| formula | symmetry | method | remark | ΔE_mix vs. I-42m HfZr3O8 and I-42m HfTa3O8 [meV per atom] |
|---|---|---|---|---|
| HfZrTa2O8 | I-4 | MACE-MPA-0 (machine-learned potential) | doubtful: the cell and its end members may not have kept one structure | -42.68 |